Computed values

compound; space group; system; functional; calculated Eg [eV]; experiment
NbSe4Zr; P2/m, no. 10; +3% uniaxial deformation along [001], cell otherwise fixed; v2-sregTM; 0.00; -
LiBiO2; P63/mmc; -; N12-SX; 1.61; -
HfNi2Ru4Zn; Amm2, no. 38; biaxial ε∥ = -2.25%, (001) plane; DFT-HSE06; 0.00; -
GaNb2Sn3; Fdd2, no. 43; same cell size and shape as Nb2Sn3Pb; DFT-HSE06; 0.00; -
NiSi4Zr4; C2/m, no. 12; -; AM05; 0.00; -
Ba2Zn2PBiO; Cm; -; DFT-HSE06; 0.78; -
ordered MgS0.25Se0.75; P3m1, no. 156; -; HSE03; 3.58; -
thiospinel Co2NiS4; -; -3% biaxial (001) strain at constant perpendicular cell length; DFT-PBEsol; 0.00; unstrained Co2NiS4 (spinel, Fd-3m): band gap 0 eV (metallic, no gap)
AgAsCu2Te4; I-42m, no. 121; -; SG4; 0.00; -
ErAlSi2; P-3m1; -; HISS; 0.00; -
Sn2TaZr3; P-3m1, no. 164; -; PBEsol+SOC; 0.00; -
Hf2O6RbSc; P4/mmm, no. 123; same cell size and shape as RbAlHf2O6; DFT (LDA); 1.42; -
C2H6N10S2; P-1, no. 2; at a pressure of 6 GPa; HSE06+D3(BJ); 2.90; -
CrMo2N5W2; P3m1, no. 156; +1.5% uniaxial deformation along [0001], cell otherwise fixed; DFT (LDA); 0.00; -
Ag3As2Ce; P-3m1, no. 164; -; DFT-r2SCAN; 0.00; -
Sc4SnSe3; Cmmm; -2.25% biaxial strain in the (010) plane; rMS-RPBEl; 0.00; -